Calculated properties

Si(110) with a monolayer of F (one on each outermost Si atom), etch step (*Si)(*SiF)SiF2 + HF(g) → (*Si)SiF3 + *SiHF (HF breaking the Si-Si chain bond; once the site has reacted with 1 F2), 1.25 nm² slab model by transition-state theory on HSE06-D3(BJ)//r2SCAN+rVV10 with a ωB97M-V cluster correction (remark: r2SCAN+rVV10 missed its lab check on barriers) → log₁₀ of the barrier-crossing rate (s⁻¹ per free site) from the gas phase at 25 °C and 1 Torr -21.3, log₁₀ of the barrier-crossing rate (s⁻¹ per free site) from the gas phase at 250 °C and 1 Torr -11.1, log₁₀ of the barrier-crossing rate (s⁻¹ per free site) from the gas phase at 600 °C and 1 Torr -5.6, log10(k/s⁻¹) for barrier crossing from the adsorbed state at 25 °C -15.8, log10(k/s⁻¹) for barrier crossing from the adsorbed state at 250 °C -4.0
low-density amorphous InGaZnO4 (5.24 g/cm³), Zn atom (bonded to 4 O; 3.60 Å from the defect) at an O vacancy holding one H (charge -1; as H on metal; the missing O was bonded to 2 Ga and 1 Zn; nearest metals Ga at 1.8 Å, Zn at 2.0 Å, Ga at 2.8 Å, Zn at 3.1 Å and Zn at 3.6 Å) by LAK on r2SCAN geometries (remark: such values missed their lab check; a learned potential made the glass; it may ionize in a larger cell; metals trap two of the electrons, and in HSE06 such forms are almost never as stable as charge +1) → C_Q(⁶⁷Zn) 20.2 MHz
H-loss channel forming PtH⁻ in DEA to gaseous PtH2 by CCSD(T)//ωB97X-D3(BJ) (remark: not checked against measurements) → reaction threshold energy from thermochemistry at 0 K 1.58 eV
reaction ScCp2Cl* + Al(N(CH3)2)2* → ScCp2* + Al(N(CH3)2)2Cl* on Al/Sc-terminated Al3Sc(111) by rev-vdW-DF2 (remark: this method puts whole depositions too far uphill) → energy change of the surface reaction, each species adsorbed on its own -0.08 eV